DFT (LDA) run on tetragonal Mn₅Pt₄Au (#123), NM calculation finished: density of states within about 0.4 eV of the Fermi energy = 1.782 states/eV per atom
OFR2 run on orthorhombic HfTa₂N (#36) (remark: doubtful: it includes the strain energy of another functional's geometry) finished: E_form = -0.83 eV/atom
DFT-r2SCAN run on monoclinic HAlSeO₅ (#15) finished: conduction-band effective mass = 0.56 m₀
PET-OMat-S (machine-learned potential) run on monoclinic Zr₈Ir₅RhNi₂ (#8) finished: E_form = -0.79 eV/atom
DFT-r2SCAN run on cubic TiRhCoTl (#216) finished: elastic stiffness constant C12 = 139.5 GPa, elastic stiffness constant C44 = 72.93 GPa, largest on-site spin moment = 1.495 μB, isotropic Poisson ratio (VRH) = 0.351, longitudinal wave velocity of the polycrystalline aggregate = 4.569 km/s, transverse acoustic velocity vT in polycrystalline form = 2.187 km/s
DFT-r2SCAN run on HP2-silicon(IV) sulfide (#14) finished: conduction-band effective mass = 0.92 m₀
rev-vdW-DF2+SOC run on trigonal manganese disulphide (#164), +3.6% (0001) biaxial strain finished: density of states within about 0.2 eV of the Fermi energy = 0.483 states/eV per atom, largest on-site spin moment = 2.870 μB, magnitude of the largest atomic orbital magnetic moment = 0.002 μB; vs experiment: unstrained MnS2 (Pa-3): ordered moment = 5 μB (for Mn, 4.2 K)
DFT-HSE06 run on tetragonal Ta₈Co₂AlGa (#89) finished: cell volume per atom = 16.2 A^3/atom